Simulation summary

Q: What does r²SCAN give for Sr6Cr2RuO12 (space group No. 12)?
A: The nearest neighbours (Cr–O) is 1.89 Å, the nearest neighbours (Ru–O) is 1.93 Å and the nearest neighbours (Sr–O) is 2.46 Å.

Q: What does r²SCAN give for MgHf2Pt2 (space group No. 127)?
A: The nearest neighbours (Hf–Pt) is 2.73 Å and the nearest neighbours (Mg–Pt) is 2.96 Å.

Q: What does r²SCAN give for CaBi2O4 (space group No. 12)?
A: The nearest neighbours (Bi–O) is 2.14 Å and the nearest neighbours (Ca–O) is 2.33 Å.

Task: estimate the r²SCAN result for pyrochlore Bi2Sn2O7 (space group Fd-3m).
Answer: nearest neighbours (Sn–O) 2.07 Å and nearest neighbours (Bi–O) 2.30 Å

Task: estimate the r²SCAN result for Mo2AlC (space group R3m).
Answer: nearest neighbours (Mo–C) 2.11 Å and nearest neighbours (Mo–Al) 2.76 Å

Task: estimate the r²SCAN result for CuPt-ordered GaAlAs2.
Answer: nearest neighbours (Al–As) 2.45 Å and nearest neighbours (Ga–As) 2.46 Å

Q: What does r²SCAN give for 2-manganese tetraphosphide (space group No. 2)?
A: The nearest neighbours (P–P) is 2.18 Å and the nearest neighbours (Mn–P) is 2.22 Å.

Q: What does r²SCAN give for Sr2CuO3 (distrontium cuprate) (space group No. 71)?
A: The nearest neighbours (Cu–O) is 1.95 Å and the nearest neighbours (Sr–O) is 2.51 Å.

Task: estimate the r²SCAN+rVV10 result for LiBiO2 (space group No. 129).
Answer: nearest neighbours (Li–O) 1.93 Å and nearest neighbours (Bi–O) 2.02 Å

Task: estimate the r²SCAN result for Cu3Mo2O9 (space group No. 2).
Answer: nearest neighbours (Mo–O) 1.74 Å and nearest neighbours (Cu–O) 1.90 Å

Q: What does r²SCAN give for lacunar spinel GaV4Se8 (space group F-43m)?
A: The nearest neighbours (Ga–Se) is 2.41 Å and the nearest neighbours (V–Se) is 2.43 Å.

Task: estimate the r²SCAN result for K3Mn2O8 (space group R-3m).
Answer: nearest neighbours (Mn–O) 1.61 Å and nearest neighbours (K–O) 2.71 Å